[PBEsol] VSnS4 (Cmmm), external pressure of 2 GPa: volume = 19.7 Å³/atom
[SevenNet-l3i5 (machine-learned potential)] AuAgCd2Pb2 (F222) (remark: doubtful: it relaxed to a cell whose proportions differ from the given one's by over 8%): bulk modulus = 47 GPa
[r2SCAN] InGa2Bi3 (I-4m2): density of states within about 0.2 eV of the Fermi level = 0.094 states/eV per atom
[GW (G0W0@PBE)] rock-salt strontium selenide (Fm-3m): calculated band gap = 3.47 eV; vs experiment: band gap = 3.81 eV (NaCl type, single crystal, 2 K, indirect, X conduction band to Gamma valence band)
[PBEsol] SrLa2Cu2O6 (I4/mmm), -1% uniaxial strain parallel to [100]: volume = 13.0 Å³/atom
[PBEsol] Pt8Bi2Te (P4/mmm): volume = 18.1 Å³/atom
[PBE] cubic indium germanate, ε_biax = +0.5% in the (110) plane: energy relative to the unstrained cell = 0.515 meV/atom, mean in-plane stress, positive in tension = 1.455 GPa
[LDA (VWN)] GeTeO4 (Cmmm): hole mass (harmonic mean over directions) = 0.564 m_e